r2SCAN+rVV10 gives a Si dopant on a Sb site in SnSbTe3 (P2_1/m, #11) (site fraction 1/8) an energy of substitution of 0.67 eV.
r2SCAN meta-GGA gives the (11-20) surface of CaSb (R3m) (9.7 Å film) an ionization energy of 3.87 eV.
MS2 gives a K dopant on a Ba site in Ba2Mg17 (R-3m, #166) (site fraction 1/4) (remark: doubtful: it includes the strain energy of another functional's geometry) an energy of substitution of 1.37 eV.
PET-OMAD-S (machine-learned potential) gives Ba7SrGe4As8 (P1) a ΔHf of -0.88 eV per atom.